According to DFT-r2SCAN, an O atom (bonded to 2 In and 1 Ga; 3.91 Å from the defect) at interstitial H (charge -1; as H on metal; nearest metals In at 1.9 Å, In at 2.0 Å, Zn at 3.3 Å, Zn at 3.3 Å and Ga at 3.3 Å) in amorphous InGaZnO4 (remark: not checked against measurements; a learned potential made the glass; usually not the lowest form at this charge; without the cell's charged background, about 0.2 eV higher per unit of positive charge; with the core hole its sign may differ) has a ΔEB(O 1s, initial state) with respect to the pristine-film O average of -0.62 eV and an initial-state O 1s core-level binding energy shift relative to the same atom in the defect-free structure of -0.04 eV.
According to HSE06 (relaxed in HSE06), interstitial F in amorphous In-Ga-Zn-O with an In:Ga:Zn atomic ratio of 3:2:1 (at a site where it rests at charge -1 as a fluoride ion, with F bonded to Ga at 2.04 Å, Zn at 2.22 Å, In at 2.26 Å, Fermi level at the conduction band minimum, against ½F2) (remark: a learned potential made the glass; not checked against measurements; one site in one model) has an energy of formation for charge state -1 of -3.13 eV.
At the ωB97X-D3(BJ) level, gaseous CuCp2⁻ (singlet, rearranged, anion of: bis(cyclopentadienyl)copper) shows a Hirshfeld charge of the copper atom of 0.42 e.
At the PBEsol on HSE06 geometries level, the (Ge_Si–As_Si) defect complex in alpha-quartz silica in P3221 (0 charge state, S = 1/2, symmetry close to C1) (remark: this charge is never the stable one) shows a total net spin on arsenic atoms of 0.34 electrons, a total net spin on germanium atoms of 0.00 electrons, a total net spin on oxygen atoms of 0.64 electrons and a total net spin on silicon atoms of 0.01 electrons.